1. rhombohedral La₂NiMnO₆ (R3̄, #148), transition: Curie: r2SCAN+U fit to orders, Monte Carlo Curie temperature by the fit to orders 260 K; vs experiment: La2NiMnO6 (B-site ordered perovskite): Curie temperature = 280 K
2. CrTiO₃ (Cc, #9), transition: Curie: r2SCAN+U fit to orders, Monte Carlo Curie temperature by the fit to orders 153 K
3. NaV₂Br₆ (Fdd2, #43), transition: Curie: r2SCAN+U fit to orders, Monte Carlo Curie temperature by the fit to orders 63 K
4. Ni₂Mn₃F₁₀ (C2/m, #12), transition: Curie: r2SCAN+U fit to orders, Monte Carlo Curie temperature by the fit to orders 66 K
5. Ac₂NiMnO₆ (Fm3̄m, #225): r2SCAN+U fit to orders, Monte Carlo Curie temperature by the fit to orders 347 K
6. KPdCrF₆ (P3̄1c, #163): r2SCAN+U fit to orders, Monte Carlo Curie temperature by the fit to orders 12 K
7. Ac₂CoMnO₆ (C2/m, #12): r2SCAN+U fit to orders, Monte Carlo Curie temperature by the fit to orders 318 K
8. rutile VO2 (P42/mnm): r2SCAN+U fit to orders, Monte Carlo Curie temperature by the fit to orders 73 K